Calculated properties

Mo2C [Pbcn], vacancy-mediated vanadium diffusion, on Mo's site, paired with a vacancy of Mo, axes a < c < b by r2SCAN (remark: not checked against measurements; a structure wasn't relaxed in its final electronic state) → solute–vacancy binding energy (positive = attractive) -0.01 eV
Ru2Al3 [I4/mmm], vacancy-mediated Ge diffusion, on Al's site, paired with a vacancy of Al by PBEsol on r2SCAN geometries (remark: not checked against measurements) → solute–vacancy binding energy (positive = attractive) 0.15 eV
V2AlC [P6_3/mmc], vacancy-mediated K diffusion, on Al's site, paired with a vacancy of Al by r2SCAN (remark: not checked against measurements) → solute–vacancy binding energy (positive = attractive) 1.15 eV
ScAl [Pm-3m], vacancy-mediated Si diffusion, starting from Si on Sc's site and a vacancy of Sc, whose lowest pair has Si moved to Al's site by r2SCAN (remark: not checked against measurements; may not be converged with the cell's size; the host rearranges differently round the pair and the lone vacancy) → solute–vacancy binding energy (positive = attractive) 0.49 eV
HfC [Fm-3m], vacancy-mediated Mg diffusion, on Hf's site, paired with a vacancy of Hf by RPBE on r2SCAN geometries (remark: not checked against measurements) → solute–vacancy binding energy (positive = attractive) 1.50 eV
TaSi2 [P6_222], vacancy-mediated Pd diffusion, on Ta's site, paired with a vacancy of Ta by r2SCAN (remark: not checked against measurements) → solute–vacancy binding energy (positive = attractive) 0.19 eV
RuSi [Pm-3m], Rh migration by the vacancy mechanism, on Ru's site, paired with a vacancy of Ru by optB86b-vdW on r2SCAN geometries (remark: not checked against measurements) → solute–vacancy binding energy (positive = attractive) 0.18 eV
Ti2CN [I4_1/amd], diffusion of Ti-site Sn via Ti vacancies, an ordered alloy by RPBE on r2SCAN geometries (remark: not checked against measurements) → solute–vacancy binding energy (positive = attractive) 0.31 eV
RuTi [Pm-3m], vacancy-mediated Zn diffusion, on Ru's site, paired with a vacancy of Ru by PBEsol on r2SCAN geometries (remark: not checked against measurements) → solute–vacancy binding energy (positive = attractive) 0.04 eV
NbC [Fm-3m], vacancy-mediated Hf diffusion, on Nb's site, paired with a vacancy of Nb by PBEsol on r2SCAN geometries (remark: not checked against measurements; the ideal crystal is unstable in this method) → solute–vacancy binding energy (positive = attractive) -0.04 eV
HfB2 [P6/mmm], vacancy-mediated Rh diffusion, on Hf's site, paired with a vacancy of Hf by RPBE on r2SCAN geometries (remark: not checked against measurements; may not be converged with the cell's size) → solute–vacancy binding energy (positive = attractive) 0.42 eV
W2C [P-31m], vacancy-mediated Cd diffusion, on W's site, paired with a vacancy of W by optB86b-vdW on r2SCAN geometries (remark: not checked against measurements) → solute–vacancy binding energy (positive = attractive) 0.51 eV
RhSi [Pnma], vacancy-mediated Ni diffusion, on Rh's site, paired with a vacancy of Rh, axes b < a < c by PBEsol on r2SCAN geometries (remark: not checked against measurements) → solute–vacancy binding energy (positive = attractive) 0.24 eV
TiC [Fm-3m], vacancy-mediated Cd diffusion, on Ti's site, paired with a vacancy of Ti by PBEsol on r2SCAN geometries (remark: not checked against measurements) → solute–vacancy binding energy (positive = attractive) 2.75 eV
NbSi2 [P6_222], vacancy-mediated Sn diffusion, on Si's site, paired with a vacancy of Si by optB86b-vdW on r2SCAN geometries (remark: not checked against measurements) → solute–vacancy binding energy (positive = attractive) 0.40 eV
ZrB2 [P6/mmm], vacancy-mediated Ca diffusion, on Zr's site, paired with a vacancy of Zr by optB86b-vdW on r2SCAN geometries (remark: not checked against measurements; may not be converged with the cell's size) → solute–vacancy binding energy (positive = attractive) -0.32 eV